Q: What does r2SCAN with HSE06 band edges give for a vacancy on the germanium sublattice (VGe) in Cu₂CdGeTeS₃ (space group Cm)?
A: The zero-phonon line (ZPL) for electron capture at q = +2 is 0.65 eV, the relaxation energy E_rel (electron capture, initial charge +2) is 0.38 eV, the average phonon energy for electron capture in charge state +2 is 23 meV, the Huang–Rhys factor S (lower bound, electron capture, q = +2) is 17.0 and the classical barrier for electron capture by multiphonon emission at a center of charge +2 is 0.05 eV.

Q: What does r2SCAN with HSE06 band edges give for a substitutional nitrogen impurity at the oxygen site (NO) in CaMgP₂O₇ (calcium magnesium diphosphate) (space group P-1) (2i position, fractional coordinates 0.22, 0.89, 0.02)?
A: The zero-phonon line (ZPL) for electron capture at q = 0 is 4.83 eV, the relaxation energy E_rel (electron capture, initial charge 0) is 1.53 eV, the average phonon energy for electron capture in charge state 0 is 93 meV, the Huang–Rhys factor S (lower bound, electron capture, q = 0) is 16.5, the classical barrier for electron capture by multiphonon emission at a center of charge 0 is 1.77 eV and the PL band maximum ħω_max for radiative capture of a CBM electron in charge state 0 is 3.29 eV.